First-principles data

According to r²SCAN ΔSCF on r²SCAN+rVV10 geometries, a surface F atom (bonded to Mo of the adsorbate; 2.6 Å above the adsorbate-free surface's top heavy atom) beside reacted MoO2Cl2 (turned into Cl2FMoO2 (with F from the slab, on F and Ga)) on GaN(10-10), with one F on each top Ga and one H on each top N (coverage 1.01 per nm²) (remark: its lab check passed, but had no case like this; other products may be lower) has a binding energy Eb of the fluorine 1s level with respect to the vacuum level of the surface without adsorbates (calibrated to one measured line) of 690.36 eV.